olivine-type Cd<sub>2</sub>GeO<sub>4</sub> was studied in r2SCAN, where its density equals 6.22 g/cm³, its energy above competing phases equals -33 meV/atom and its cohesive energy equals 4.02 eV/atom. Measurements on it find a density of 6.4 g/cm³ (olivine, direct density measurement).
indium telluride (In<sub>3</sub>Te<sub>2</sub>) [R-3m] was studied in r2SCAN, where its density equals 6.42 g/cm³, its energy above competing phases equals 37 meV/atom, its cohesive energy equals 2.69 eV/atom and its states at Fermi level equals 0.33 per eV per atom.
Sr<sub>5</sub>Ga<sub>2</sub> intermetallic [C2/c] was studied in r2SCAN, where its density equals 3.38 g/cm³, its energy above competing phases equals 13 meV/atom, its cohesive energy equals 2.38 eV/atom and its states at Fermi level equals 0.53 per eV per atom.
normal spinel MgAl<sub>2</sub>O<sub>4</sub> was studied in r2SCAN, where its density equals 3.58 g/cm³, its energy above competing phases equals -41 meV/atom and its cohesive energy equals 6.15 eV/atom. Experiment gives MgAl2O4 (Fd-3m) a density of 3.58 g/cm³ (spinel, transparent ceramic) and a cohesive energy of 6.101 eV per atom.
Within r2SCAN, scandium zirconium nitride (Sc<sub>3</sub>Zr<sub>3</sub>N<sub>4</sub>) [C2/m] is found to have a density of 5.37 g/cm³, an energy above competing phases of 93 meV/atom, a cohesive energy of 6.47 eV/atom and a states at Fermi level of 0.46 per eV per atom.
Within r2SCAN+U, palladium vanadium oxide (Pd<sub>4</sub>V<sub>2</sub>O<sub>9</sub>) [P-3c1] is found to have a density of 6.66 g/cm³, an energy above competing phases of 252 meV/atom and a states at Fermi level of 0.37 per eV per atom.
Within r2SCAN, NiAs-type PtBi is found to have a density of 14.58 g/cm³, an energy above competing phases of -54 meV/atom, a cohesive energy of 4.26 eV/atom and a states at Fermi level of 0.44 per eV per atom.
Within optB86b-vdW, Rb2PtCl2F4 [I4/mmm] is found to have a density of 4.70 g/cm³ and an energy above competing phases of 25 meV/atom.
tantalum niobium oxide (TaNbO<sub>4</sub>) [I4<sub>1</sub>/a] was studied in r2SCAN, where its density equals 7.95 g/cm³, its energy above competing phases equals 59 meV/atom and its cohesive energy equals 7.11 eV/atom.
Within r2SCAN, potassium aluminum antimonide (KAlSb<sub>4</sub>) [Pnma] is found to have a density of 4.53 g/cm³, an energy above competing phases of -32 meV/atom and a cohesive energy of 2.76 eV/atom.
CsZnBr3 [Pnma] was studied in r2SCAN+rVV10, where its density equals 4.37 g/cm³, its energy above competing phases equals -7 meV/atom and its cohesive energy equals 2.85 eV/atom.
Within r2SCAN+rVV10, P1 Si1 Y2 [Cmcm] is found to have a density of 4.40 g/cm³, an energy above competing phases of 20 meV/atom, a cohesive energy of 5.65 eV/atom and a states at Fermi level of 0.28 per eV per atom.
Nb<sub>3</sub>Mo<sub>3</sub>Al<sub>2</sub> intermetallic [R32] was studied in revTPSS, where its density equals 8.03 g/cm³ and its states at Fermi level equals 0.97 per eV per atom.
Within revTPSS, manganese boride (MnB<sub>4</sub>) [P2<sub>1</sub>/c] is found to have a density of 4.60 g/cm³ and a states at Fermi level of 0.03 per eV per atom. In experiments on MnB4 (C2/m), the density is 4.45 g/cm³ (X-ray density).
Within r2SCAN, Pd5AgTe [P4/mmm] is found to have a density of 10.60 g/cm³, an energy above competing phases of 3 meV/atom, a cohesive energy of 3.85 eV/atom and a states at Fermi level of 0.38 per eV per atom.
Lu<sub>3</sub>Ga<sub>5</sub>O<sub>12</sub> garnet was studied in r2SCAN, where its density equals 7.85 g/cm³, its energy above competing phases equals -24 meV/atom and its cohesive energy equals 5.85 eV/atom.
neodymium tantalum nitride (Nd<sub>3</sub>Ta<sub>2</sub>N<sub>6</sub>) [I4/mmm] (nonmagnetic calculation) was studied in r2SCAN, where its density equals 9.05 g/cm³ and its states at Fermi level equals 0.125 per eV per atom.
BaMg<sub>6</sub>Zn<sub>2</sub> intermetallic [P4/mmm] was studied in vdW-DF-cx, where its density equals 3.13 g/cm³, its energy above competing phases equals 18 meV/atom and its states at Fermi level equals 0.54 per eV per atom.
BaSrO2 [R-3m] was studied in vdW-DF3-opt2, where its density equals 5.63 g/cm³ and its energy above competing phases equals 21 meV/atom.
Cu1 Mn1 O4 P1 [Cmcm] was studied in r2SCAN+U, where its density equals 4.66 g/cm³ and its energy above competing phases equals 44 meV/atom.
Within r2SCAN+rVV10, barium vanadium nitride (Ba<sub>2</sub>VN<sub>3</sub>) [Cmce] is found to have a density of 5.59 g/cm³, an energy above competing phases of -183 meV/atom and a cohesive energy of 5.32 eV/atom.
Ba2RhCu [P63/mmc] was studied in vdW-DF3-opt2, where its density equals 5.41 g/cm³, its energy above competing phases equals -52 meV/atom and its states at Fermi level equals 0.31 per eV per atom.
Al2 Ge4 O11 [P-1] was studied in r2SCAN+rVV10, where its density equals 5.01 g/cm³, its energy above competing phases equals 145 meV/atom and its cohesive energy equals 5.43 eV/atom.
As2 Ca2 Mg2 O1 [I4/mmm] was studied in r2SCAN, where its density equals 3.69 g/cm³, its energy above competing phases equals 12 meV/atom and its cohesive energy equals 4.06 eV/atom.
cadmium manganese tin oxide (Cd<sub>2</sub>MnSnO<sub>6</sub>) [R3] was studied in r2SCAN, where its density equals 6.79 g/cm³, its energy above competing phases equals 31 meV/atom and its cohesive energy equals 4.25 eV/atom.
terbium silver telluride (TbAgTe<sub>2</sub>) [P-42<sub>1</sub>m] was studied in r2SCANh, where its density equals 7.22 g/cm³ and its energy above competing phases equals -2 meV/atom.
Within r2SCAN+rVV10, Mg2GeSiN4 [Pc] is found to have a density of 3.84 g/cm³, an energy above competing phases of 3 meV/atom and a cohesive energy of 5.07 eV/atom.
Within r2SCAN, magnesium iron palladium oxide (MgFe<sub>2</sub>PdO<sub>6</sub>) [R3] is found to have a density of 5.48 g/cm³, an energy above competing phases of 47 meV/atom and a cohesive energy of 4.78 eV/atom.
Cu2Al [I4/mmm] was studied in r2SCAN, where its density equals 6.96 g/cm³, its energy above competing phases equals 10 meV/atom, its cohesive energy equals 4.02 eV/atom and its states at Fermi level equals 0.22 per eV per atom.
Mg1 O3 Te1 [Pbca] was studied in r2SCAN, where its density equals 4.56 g/cm³, its energy above competing phases equals 16 meV/atom and its cohesive energy equals 4.40 eV/atom.
Au2 O10 Se3 [Cmc2<sub>1</sub>] was studied in r2SCAN+rVV10, where its density equals 6.03 g/cm³, its energy above competing phases equals 8 meV/atom and its cohesive energy equals 3.48 eV/atom.
BaTa2O6 [Cmcm] was studied in r2SCAN, where its density equals 8.03 g/cm³, its energy above competing phases equals -45 meV/atom and its cohesive energy equals 7.17 eV/atom. In the lab, BaTa2O6 (hexagonal, P6/mmm) shows a density of 7.65 g/cm³ (experimental density).